Simulation summary

Ba4MgSb3O12 in Im-3m by DFT (r2SCAN) → G 88 GPa, Young's modulus (Y) 217 GPa
NbTe₃I in P1̄ by r²SCAN+rVV10 → G 7.3 GPa, Young's modulus (Y) 19 GPa
LuSi₃O in P3̄m1 by r²SCAN+rVV10 → G 71 GPa, Young's modulus (Y) 175 GPa
hexaindium heptasulfide in P2₁/m by DFT (r2SCAN) → G 22 GPa, Young's modulus (Y) 57 GPa
YZrIn in P6₃/mmc by DFT (r2SCAN) → G 48 GPa, Young's modulus (Y) 118 GPa
Ba6IrO2 in C2/c by r²SCAN+rVV10 → G 6 GPa, Young's modulus (Y) 15 GPa
Li₂HfWN₄ in Pc by DFT (r2SCAN) → G 55 GPa, Young's modulus (Y) 139 GPa
olivine LiNiAsO₄ by r²SCAN+U → G 61 GPa, Young's modulus (Y) 152 GPa
ScTiN₂ in I4₁/amd by DFT-PBEsol → G 191 GPa, Young's modulus (Y) 459 GPa
ordered Hg₀.₇₅Zn₀.₂₅S in Pmn2₁ by r²SCAN+rVV10 → G 17 GPa, Young's modulus (Y) 48 GPa
LuCu₆Ta₇O₂₂ in C2 by r²SCAN+U → G 85 GPa, Young's modulus (Y) 226 GPa
Hg₂Ta₃Se₆ in P3m1 by r²SCAN+rVV10 → G 17 GPa, Young's modulus (Y) 46 GPa
AgGaAl2 in R-3m by r²SCAN+rVV10 → G 32 GPa, Young's modulus (Y) 86 GPa
Al4GeSiTe2 in Cm by r²SCAN+rVV10 → G 22 GPa, Young's modulus (Y) 54 GPa
V₂Te₃I₄ in P3̄m1 by r²SCAN+D4 → G 11 GPa, Young's modulus (Y) 29 GPa
KInSb3P in P21/m by DFT (r2SCAN) → G 17 GPa, Young's modulus (Y) 41 GPa
MgHf(BO₃)₂ in R3̄ by r²SCAN+rVV10 → G 89 GPa, Young's modulus (Y) 224 GPa
GdYO₂Te in I4mm by DFT (r2SCAN) → G 41 GPa, Young's modulus (Y) 106 GPa
Sc₃ZrON₃ in Pm3̄m by DFT-PBEsol → G 167 GPa, Young's modulus (Y) 403 GPa
SiPO₃N in P1 by DFT (r2SCAN) → G 43 GPa, Young's modulus (Y) 94 GPa
Ta₃GaC in Cmcm by DFT (r2SCAN) → G 105 GPa, Young's modulus (Y) 274 GPa
Tm₇S₉ in R3̄ by DFT (r2SCAN) → G 46 GPa, Young's modulus (Y) 113 GPa
Sr₇Ru₃O₁₃ in P4/mmm by DFT (r2SCAN) → G 76 GPa, Young's modulus (Y) 193 GPa
LuBiTeO6 in P212121 by DFT (r2SCAN) → G 55 GPa
NdScTe2 in R-3m by DFT (r2SCAN) → G 28 GPa, Young's modulus (Y) 72 GPa
Zn₂Pt₂SnO₈ in Pnnm by DFT (r2SCAN) → G 62 GPa, Young's modulus (Y) 167 GPa
MgB2C2 in Cmce by DFT (r2SCAN) → G 112 GPa, Young's modulus (Y) 274 GPa
TbIr₄B₄ in P4₂/n by r²SCAN+rVV10 → G 65 GPa, Young's modulus (Y) 180 GPa
Ti₂NbRe in Fm3̄m by DFT (r2SCAN) → G 41 GPa, Young's modulus (Y) 114 GPa
CsDySb₂Te₅ in Pnma by DFT (r2SCAN) → G 13 GPa, Young's modulus (Y) 32 GPa
TlPbZrNbO₆ in R3m by DFT (r2SCAN) → G 51 GPa, Young's modulus (Y) 135 GPa
SrCuAl3 in I4mm by DFT (r2SCAN) → G 46 GPa, Young's modulus (Y) 112 GPa